clean Cu(111), ordered monolayer of the phosphonic acid C6H7O3P (R-PO(OH)2 → RPO3H* + ½ H2, R = phenyl), areal density 3.64 nm⁻², 1-molecule supercell
functional: BEEF-vdW on rev-vdW-DF2 geometries
remark: not checked against measurements
average reaction energy per adsorbate (uncoated surface and gas as reference, negative = favourable): -1.07 eV
substrate workfunction (WF) before SAM deposition: 4.99 eV